tausonite (SrTiO3), Pb_Ti; DD-RSH-CAM (remark: spin-orbit coupling matters here, and is left out); transition level above valence band (0/-2) 3.63 eV; transition level below conduction band (0/-2) 0.63 eV
PbZrO3 (Pbam), Co on Zr's site; r2SCAN with HSE06 band edges (remark: less sure for a partly filled d or f shell; a charge may not be stable; the host's gap is unsure; this method missed its lab check); transition level above valence band (+1/0) 0.62 eV; transition level below conduction band (+1/0) 3.24 eV; transition level above valence band (0/-1) 0.78 eV; transition level below conduction band (0/-1) 3.08 eV
rock-salt PbSe (Fm-3m), interstitial Zn; r2SCAN+rVV10 with HSE06 band edges + a hydrogenic model with r2SCAN's band mass (remark: a lower state may be missing; spin-orbit coupling matters here, and is left out; this method missed its lab check); transition level above valence band (+2/+1) 0.72 eV; transition level below conduction band (+2/+1) 0.00 eV; transition level above valence band (+1/0) 0.72 eV; transition level below conduction band (+1/0) 0.00 eV
hexagonal La2O3, N_O, net spin 1 μB at charge +2 and 0 μB at charge +1; DFT-r2SCAN (remark: one charge is never the lowest (negative U); this method missed its lab check); transition level above valence band (+2/+1) 1.31 eV; transition level below conduction band (+2/+1) 2.92 eV
cubic Y2O3 (Ia-3), Co_i; DD-RSH-CAM (remark: a lower state may be missing; less sure for a partly filled d or f shell; an unsure finite-size correction; a charge may not be stable; the carriers may be the host's own; the host's gap may be too wide; this method missed its lab check); transition level above valence band (+5/+4) 0.54 eV; transition level below conduction band (+5/+4) 6.54 eV
α-quartz SiO2 (P3_221), (Cu_i–C_O) defect complex, net spin 1 μB at charge 0 and 0 μB at charge -1, in a metastable form at charge 0; HISS (remark: this method missed its lab check); transition level above valence band (0/-1) 5.20 eV; transition level below conduction band (0/-1) 3.77 eV
cubic gallium aluminum phosphide (Ga3AlP4) (P-43m), Au_i, an ordered alloy; G0W0 from r2SCAN + r2SCAN relaxation energies (remark: a lower state may be missing; spin-orbit coupling matters here, and is left out; less sure for a partly filled d or f shell; not converged with the cell's size; not checked against measurements); transition level above valence band (+1/-1) 1.68 eV
4H-SiC (P6_3mc), (V_C–Ti_Si) defect complex, in its lowest form at each charge; DFT-r2SCAN (remark: not checked against measurements); transition level above valence band (+2/+1) 0.48 eV; pressure coefficient of the transition level's height above the valence band (+2/+1) -4 meV/GPa; pressure coefficient of the transition level's depth below the conduction band (+2/+1) 6 meV/GPa